First-principles data

r2SCAN with spin–orbit coupling gives AlB2-type NbB2 in P6/mmm (remark: not checked against measurements) a (ħω_p,a)² of 72.6 eV² and a square of the intraband plasma energy along the c axis of 78.5 eV².